First-principles data

We ran PET-MAD-S 1.6 (machine-learned potential) on Ga₃AlAu₂Cu₂Ta₁₆ [I422] and found that its cell volume per atom is 16.9 Å³ per atom.
We ran PBEsol on a (101̄0) slab of hafnium chromium boride Hf₂CrB₆ [P6/mmm] (9.2 Å film) (remark: doubtful) and found that its density of states N(E) averaged over approximately EF ± 0.2 eV is 0.325 states/eV per atom and its maximum spin magnetic moment on a single atom is 1.033 μB.
We ran MS1 on a (100) slab of tellurium(IV) oxide (TeO₂) [Ima2] (10.4 Å film) (remark: doubtful: the cells may differ in a second way, such as a distortion that only some of them made, so their differences needn't come from the stated change) and found that its calculated Eg is 2.70 eV. In the lab, bulk TeO2 (amorphous) shows an optical gap of 3.44 eV.
We ran SevenNet-0+D3(BJ) (machine-learned potential) on H2Al2TeSeO10 [C2] and found that its cell volume per atom is 11.2 Å³ per atom.